DFT results

Zn<sub>2</sub>CrN<sub>3</sub> (Cmc2<sub>1</sub>, orthorhombic) / r²SCAN / bulk modulus B: 172 GPa
Sc<sub>6</sub>Pd<sub>5</sub>Cu (Immm, orthorhombic) / r²SCAN / plasma frequency: 5.57 eV / Fermi-surface rms average of v<sub>F</sub>: 5.75 ×10⁵ m/s / bulk resistivity × electron mean free path: 9.52 ×10⁻¹⁶ Ω m² / smallest principal plasma frequency: 5.25 eV / maximum plasma energy ħω_p: 5.89 eV / resistivity × MFP along the best axis: 8.68 ×10⁻¹⁶ Ω m²